crystal	space group	case	method	remark	surface energy γ [J m-2]
orthorhombic barium calcium germanide (BaCa<sub>3</sub>Ge<sub>2</sub>)	Pmc2<sub>1</sub>	(110) slab, 13.0 Å film	HSE12+SOC	doubtful: it includes the strain energy of another functional's geometry	0.6
tetragonal intermetallic Mg<sub>2</sub>ScZn(100)	I4/mmm	4.5 Å film	DFT-HSE06	doubtful: it includes the strain energy of another functional's geometry	1.0
cubic intermetallic Ca<sub>2</sub>AuBi(110)	Fm-3m	7.9 Å film	HSE12	doubtful: it includes the strain energy of another functional's geometry	0.6
hexagonal intermetallic PtPd<sub>5</sub>(11-20)	P-6m2	6.8 Å film	DFT-PBEsol	-	2.0